Computed values

a-InGaZnO4 at a low density of 4.75 g/cm³, O atom (bonded to 2 In, 1 Ga and 1 Zn; 3.03 Å from the defect) at an O vacancy (charge 0; the missing O was bonded to 2 Ga and 1 Zn; nearest metals Ga at 2.1 Å, Ga at 2.4 Å, Zn at 2.6 Å, In at 3.6 Å and In at 3.6 Å) by r²SCAN (remark: such values missed their lab check; a learned potential made the glass) → quadrupole coupling C_Q of ¹⁷O 3.29 MHz, field-gradient asymmetry η 0.20